Simulation summary

## ordered KCl<sub>0.5</sub>Br<sub>0.5</sub> (P4/mmm)
PBEsol results
remark: without LO-TO splitting
highest phonon wavenumber at q = 0 (without LO–TO splitting): 142 1/cm

## MgMoSe<sub>4</sub> (C2/c)
rVV10 results
remark: without LO-TO splitting
highest phonon wavenumber at q = 0 (without LO–TO splitting): 309 1/cm